Simulation summary

Experimentally, LiIO3 (P63) has a band gap of 4.0 eV (298 K). Within HSE06, alpha-LiIO3 is found to have a theoretical band gap of 5.25 eV. Within HSE06, Ga4SiP2S (space group I-4, No. 82) is found to have a theoretical band gap of 1.69 eV.